DFT results

trigonal ordered ZnS<sub>0.5</sub>Se<sub>0.5</sub>(11-20) surface in P3m1, #156 (7.8 Å film) was studied in DFT (PBEsol), where its ionization energy equals 6.01 eV.

When SnS2 (P-3m1) is measured, the band gap is 2.27 eV (monolayer). A sheet of 2H-SnS2 in P-3m1 (3 layers) was studied in r2SCAN+D3(BJ), where its computed band gap equals 1.82 eV.

Measurements on PtI2 (P21/c) find a density of 7.65 g/cm³. beta-PtI2 in P21/c was studied in DFT (PBEsol), where its lattice constant a equals 6.738 Å, its lattice constant b equals 8.536 Å, its lattice constant c equals 6.871 Å, its density equals 7.808 g/cm³, its mean distance to the nearest neighbour equals 2.595 Å and its β of the conventional cell equals 104.9 °.

Within DFT (r2SCAN), a neutral Cu vacancy in Cu2FeGeS4 in I-42m (32-atom cell) (remark: not the ground state) is found to have a density of states within about 0.4 eV of the Fermi level of 0.195 states/eV per atom, a spin polarisation near the Fermi level of -14.29 %, a net spin moment of the cell of 16.1 μB and a largest spin moment on one atom of 3.262 μB.

Within hybrid DFT (HSE06), trigonal Cd<sub>2</sub>MgS<sub>3</sub> in P3m1, #156 is found to have a computed widest gap near the Fermi level of 2.693 eV and a computed gap between filled and empty levels of 2.693 eV.

Within SevenNet-0 (machine-learned potential), SrPbTi2O6 in Fm-3m is found to have an elastic Debye temperature of 536.4 K.

Experiment gives PbS (Fm-3m) an electron affinity of 4.6 eV (300 K). Within HSE06@PBE, the (001) surface of galena (PbS) in Fm-3m (5.9 Å film) is found to have an electron affinity of 2.59 eV.

A freestanding sheet of trigonal GeSSe in P3m1, #156 (4 layers) was studied in SCAN (remark: doubtful: so small a gap may close between the k-points), where its computed band gap equals 0.04 eV.

A neutral S vacancy (V<sub>S</sub>) (site 1 of 6) in monoclinic PdTaNbS<sub>6</sub> in Cm, #8 (27-atom cell, from the pure elements) was studied in PBE+D3(BJ), where its formation energy equals 2.75 eV.

Within PBE+D3(BJ), a substitutional Ga impurity at the W site (Ga<sub>W</sub>) (site 3 of 4) in monoclinic ordered WS<sub>1.75</sub>Se<sub>0.25</sub> in Pm, #6 (12.5% Ga) (remark: doubtful) is found to have a computed widest gap near the Fermi level of 0.636 eV.

A freestanding sheet of 1T-TiSe<sub>2</sub> (1 layer) was studied in PBE+D3(BJ), where its cleavage energy equals 0.56 J/m2.

trigonal Cd<sub>2</sub>PI in P3m1, #156 was studied in PET-OMAD-S+D3(BJ) (machine-learned potential), where its elastic constant C11 equals 74.13 GPa, its elastic constant C12 equals 43.98 GPa, its elastic constant C13 equals 12.36 GPa, its elastic constant C33 equals 56.09 GPa and its elastic constant C44 equals -4.08 GPa.